When an O atom (of a hydroxyl; neighbours Ga at 1.90 Å (which has 4 O), Ga at 2.24 Å (5 O), Zn at 2.28 Å (4 O); H at 0.979 Å; 0.98 Å from the defect) at interstitial H (charge +1; as a hydroxyl; nearest metals Ga at 2.4 Å, Zn at 2.5 Å, Zn at 2.5 Å, Zn at 2.7 Å and Zn at 2.7 Å) in amorphous gallium zinc oxide with an atomic Ga:Zn ratio of 1:2 is calculated with LAK with a full core hole on r²SCAN geometries (remark: such values missed their lab check; a learned potential made the glass; includes a lasting rearrangement of the glass), the shift in the O K-edge absorption threshold with respect to the same atom without the defect is 1.78 eV and the O K-edge absorption centroid shift relative to the same atom without the defect is 0.96 eV.